{"formula": "zincblende SiGe", "sg": "F-43m", "case": "Au incorporated on the Si sublattice, an ordered alloy, charge +1, spin 1, about C1 symmetry, nucleus: Ge with 3 Si at 2.38 to 2.42 Å and 1 Au at 2.50 Å, 2.5 Å from the atom with the most spin", "xc": "HSE06", "remark": "the ground state is unsure; the isotropic part lacks core polarization", "principal ⁷³Ge hyperfine value (smallest in size) [MHz]": -6.51, "principal ⁷³Ge hyperfine value (middle in size) [MHz]": -6.99, "principal ⁷³Ge hyperfine value (largest in size) [MHz]": -22.3}
{"formula": "a-In-Ga-Mg-O (In:Ga:Mg = 1:1:1) containing an H_i defect", "case": "simulation cell of 154 atoms, sample ID 6", "xc": "DD-PBE0 + transition-state theory with r²SCAN prefactors", "remark": "a learned potential made the glass; the activation energy is too high, to judge by measurements on In-Ga-Zn oxides", "activation energy of the defect's diffusivity (charge +1, 100 to 400 °C) [eV]": 1.23, "log10 of the diffusivity's Arrhenius prefactor in cm²/s (charge +1, 100 to 400 °C)": -1.1}
{"formula": "diffusion of the pair of substitutional S and a vacancy on Si sites along the coincidence interface of Si-terminated NiSi2(111) with O-terminated α-quartz SiO2(0001)", "case": "matched at 7:4 surface cells, rotated by 19.1°, SiO2 strained by 2.4% and 2.4%", "xc": "RPBE", "remark": "the same calculation in r2SCAN missed its lab check; an idealized interface; metastable, as the host can rebuild around the defect; a lower path may exist", "migration barrier (along [-101]) [eV]": 2.63, "migration barrier (along [1-21]) [eV]": 2.63, "migration barrier in the easiest direction minus the bulk's [eV]": 1.26, "migration barrier in the easiest direction minus the bulk's, plus the segregation energy [eV]": 0.00}
{"formula": "Ir(111) surface with a 1/4 ML (2×2) oxygen overlayer in fcc hollow sites", "case": "surface Ir atom (bonded to 9 Ir, and to Ru of the adsorbate; 1.2 Å below the adsorbate-free surface's top heavy atom; one of 2 alike) beside the adsorbed product of the step Ru(EtCp)2 → Ru(EtCp)* + EtCp*, θ = 0.98 nm⁻²", "xc": "r²SCAN ΔSCF on r²SCAN+rVV10 geometries", "remark": "its lab check passed, but had no case like this; the product may have lower forms", "core-level Ir 4f7/2 binding energy (from the Fermi level, calibrated to one measured line) [eV]": 60.32, "core-level Ir 4f7/2 binding-energy shift (relative to the substrate's own line) [eV]": -0.49, "initial-state part of the Ir 4f7/2 shift (relative to the substrate's own line) [eV]": -0.50, "final-state (screening) part of the Ir 4f7/2 shift (relative to the substrate's own line) [eV]": 0.01}
{"formula": "In2O3 in the amorphous phase", "case": "In atom (with a share of the trapped electrons; neighbours O at 2.09, 2.21, 2.30 and 2.38 Å; nearest metal In at 3.06 Å; 1.84 Å from the defect) at an O vacancy with one H 2.8 Å away (charge -1; as H on metal; the missing O was bonded to 4 In; the metals nearest to the vacant site are In at 1.8 Å, In at 2.1 Å, In at 2.1 Å, In at 2.6 Å and In at 3.7 Å)", "xc": "HSE06 on r²SCAN geometries", "remark": "such values missed their lab check, which had only other elements; a learned potential made the glass; it may ionize in a larger cell; metals trap two of the electrons, and in HSE06 such forms are almost never as stable as charge +1", "quadrupole coupling C_Q of ¹¹⁵In [MHz]": -253, "field-gradient asymmetry η": 0.57}
{"formula": "In-Ga-Zn oxide (amorphous, 5:1:3 metal atomic ratio)", "case": "Zn atom (bonded to 5 O; 3.47 Å from the defect) at an O vacancy holding one H (charge +1; as H on metal; the missing O was bonded to 2 In and 2 Zn; nearest metals Zn at 1.8 Å, In at 2.2 Å, In at 2.2 Å, Zn at 2.9 Å and Zn at 3.5 Å)", "xc": "HSE06 on r²SCAN geometries", "remark": "such values missed their lab check; a learned potential made the glass", "quadrupole coupling C_Q of ⁶⁷Zn [MHz]": -15.8}
{"formula": "wurtzite GaN", "sg": "P63mc", "case": "B on Ga's site next to interstitial Ga, charge 0, spin 1/2, about Cs symmetry, nucleus: N with 4 Ga at 1.92 to 1.96 Å, 3.92 Å from the atom with the most spin, mean of 2 alike", "xc": "HSE06", "isotropic ¹⁴N hyperfine coupling a [MHz]": 10.5, "axial ¹⁴N hyperfine coupling b (A∥ = a + 2b) [MHz]": 1.77, "quadrupole coupling eQVzz/h of ¹⁴N [MHz]": -0.56, "field-gradient asymmetry η": 0.46, "net spin on the atom (in its Voronoi cell) [electrons]": 0.034, "net s spin on the atom (in its PAW sphere) [electrons]": 0.004}
{"formula": "PbZrO3", "sg": "Pbam", "case": "K on Pb's site, on the 4h site with 8 O neighbours at a mean 2.73 Å", "xc": "r²SCAN with HSE06 band edges", "remark": "the host's gap is unsure; the carriers probably lie mostly on the host's atoms; this method missed its lab check", "transition level above valence band (+1/-1) [eV]": 0.44, "transition level below conduction band (+1/-1) [eV]": 3.42}
{"formula": "gas-phase loss of neutral bis(trimethylsilyl)amido from SiF3(hmds) on electron-impact ionization, giving SiF3⁺ and 2 e⁻", "case": "hmds: bis(trimethylsilyl)amido", "xc": "B2GP-PLYP-D3(BJ)//ωB97X-D3(BJ)", "remark": "not checked against measurements", "thermochemical threshold energy at 0 K [eV]": 14.51}
{"formula": "AlTi2N", "sg": "P6_3/mmc", "case": "MAX structure, stretched along [2-1-10] with every other stress component held at zero", "xc": "r²SCAN", "true tensile stress (at 15% tensile strain) [GPa]": 27.8, "true tensile stress (at 17.5% tensile strain) [GPa]": 30.4}
{"formula": "t-Hf0.25Zr0.75O2:Mg (P42/nmc) with 6.25% Mg on the cation sublattice and 3.12% charge-compensating V_O on the O sublattice", "case": "0 GPa, Zr23Hf7Mg2O62 quasirandom supercell, single configuration", "xc": "LDA", "remark": "the same calculation in r2SCAN+rVV10 missed its lab check", "energy relative to the polar Pca21 phase [meV per formula unit]": -20.2}
{"formula": "reaction Al(acac)(CH3)2* → Al(acac)(CH3)* + CH3* on Al/Cu-terminated η2-CuAl(001) (axes b < c < a)", "case": "acac: acetylacetonate", "xc": "optB88-vdW//rev-vdW-DF2", "remark": "the same calculation in rev-vdW-DF2 missed its lab check", "activation barrier from the adsorbed reactant [eV]": 0.36, "energy of the transition state relative to the gas-phase reactant [eV]": -2.06}
{"formula": "In-Ga-Zn oxide (amorphous, 2:3:1 metal atomic ratio)", "case": "O atom (bonded to 2 In and 2 Ga; 3.19 Å from the defect) at interstitial H (charge -1; as a hydroxyl; nearest metals In at 2.3 Å, Ga at 2.5 Å, Ga at 2.6 Å, Ga at 2.7 Å and Zn at 3.0 Å)", "xc": "r²SCAN", "remark": "such values missed their lab check; a learned potential made the glass; metals trap two of the electrons, and in HSE06 such forms are almost never as stable as charge +1; includes a lasting rearrangement of the glass", "quadrupole coupling C_Q of ¹⁷O [MHz]": 2.80, "field-gradient asymmetry η": 0.53}
{"formula": "atomic H adsorbed on Si-terminated tetragonal MoSi2(112) precovered with 3.6 (Cp) per nm²", "case": "1.65 nm² of surface per periodic cell", "xc": "rev-vdW-DF2", "remark": "the search may have missed a lower arrangement of the layer", "shortest bond from adsorbate H to surface Mo [Å]": 1.75}
{"formula": "amorphous-phase SiO2, θ(F) = 4.1 nm⁻²", "case": "etch step (*O)SiF3 + CF3(g) → *OCF3 + SiF3(g) (CF3• breaking the last Si-O back bond, from the O side; once the site has reacted with 1 HF), bonded neighbors of one Si in the initial state: F (1.56 Å), F (1.56 Å), F (1.57 Å), O (1.60 Å), lateral cell area 1.45 nm²", "xc": "r²SCAN+rVV10", "remark": "this method missed its lab check on barriers; includes a rearrangement after desorption; one patch of a glass that a learned potential made; one site of one small amorphous model; semilocal DFT tends to lower or remove radicals' barriers; the surface is metastable, as it has a lower form", "overall barrier (largest rise from any state to a later one, desorption included) [eV]": 2.34}
{"formula": "hydroxylated monoclinic HfO2(-111), with 2.3 terminal OH and 2.3 bridging OH per nm²", "case": "reaction O-H* + Cu(hfac)(vtms) → O-Cu(vtms)* + Hhfac (first ligand exchange; vtms = vinyltrimethylsilane), 1.31 nm² cell", "xc": "rev-vdW-DF2//r²SCAN+rVV10", "remark": "r2SCAN+rVV10 missed its lab check on barriers; a higher saddle may lie on the way; a lower path may exist; other bonds change too; the path ends above the lowest product, and the step's own rise may be far lower", "overall barrier (largest rise from any state to a later one, desorption included) [eV]": 2.22}